DFT results

Within r2SCAN meta-GGA, the (101) facet of Fe6Co2N (I4/mmm) (12.3 Å film) is found to have a mean distance to the nearest neighbour of 2.043 Å, a distance between the film's outermost nuclei of 11.17 Å and a shortest distance between two atoms of 1.820 Å.
Within r2SCAN meta-GGA, the (11-20) facet of CoCu (R-3m) (5.0 Å film) is found to have a mean distance to the nearest neighbour of 2.369 Å, a distance between the film's outermost nuclei of 3.623 Å and a shortest distance between two atoms of 2.320 Å.
Within GGA-PBEsol, a (100) film of ScFeSi (about 10 Å thick (on the ordered crystal's own axes), with Co for the outermost Fe) is found to have a mean distance to the nearest neighbour of 2.401 Å, a height between the outermost atoms of 7.726 Å and a distance from a replaced site to the nearest atom of the rest of the film of 2.274 Å.
Within r2SCAN meta-GGA, the (11-20) facet of Co4PtNi (P6/mmm) (8.0 Å film) is found to have a mean distance to the nearest neighbour of 2.373 Å, a distance between the film's outermost nuclei of 6.048 Å and a shortest distance between two atoms of 2.314 Å.
Within r2SCAN meta-GGA, the (001) facet of ScZr8 (I4/mmm) (8.8 Å film) is found to have a mean distance to the nearest neighbour of 3.046 Å, a distance between the film's outermost nuclei of 6.904 Å and a shortest distance between two atoms of 3.029 Å.
The (10-10) surface of MgLa3Zn4 (R-3m) (5.8 Å film) was studied in r2SCAN meta-GGA, where its mean distance to the nearest neighbour equals 2.879 Å, its distance between the film's outermost nuclei equals 4.431 Å and its shortest distance between two atoms equals 2.736 Å.
Within HSE06 hybrid DFT, the (11-20) surface of Ba2Zn2O2SeTe (P3m1) (4.2 Å film) is found to have a mean distance to the nearest neighbour of 2.134 Å, a distance between the film's outermost nuclei of 2.823 Å and a shortest distance between two atoms of 1.834 Å.
Within HSE06 hybrid DFT, the (010) facet of ScBi2S4Cl (C2/m) (9.8 Å film) is found to have a mean distance to the nearest neighbour of 2.554 Å, a distance between the film's outermost nuclei of 8.694 Å and a shortest distance between two atoms of 2.392 Å.
The (101) facet of Ta4Rh5In (P4/mmm) (8.5 Å film) was studied in r2SCAN meta-GGA, where its mean distance to the nearest neighbour equals 2.652 Å, its distance between the film's outermost nuclei equals 7.708 Å and its shortest distance between two atoms equals 2.523 Å.
Within r2SCAN meta-GGA, the (010) surface of ScHfAu4 (C2/m) (8.8 Å film) is found to have a mean distance to the nearest neighbour of 2.778 Å, a distance between the film's outermost nuclei of 7.003 Å and a shortest distance between two atoms of 2.725 Å.
Within r2SCAN meta-GGA, the (110) facet of Sc5PtAu4 (P4/mmm) (4.7 Å film) is found to have a mean distance to the nearest neighbour of 2.721 Å, a distance between the film's outermost nuclei of 2.456 Å and a shortest distance between two atoms of 2.631 Å.
Within r2SCAN meta-GGA, the (001) surface of Sc2As (P4/nmm) (7.4 Å film) is found to have a mean distance to the nearest neighbour of 2.834 Å, a distance between the film's outermost nuclei of 4.989 Å and a shortest distance between two atoms of 2.820 Å.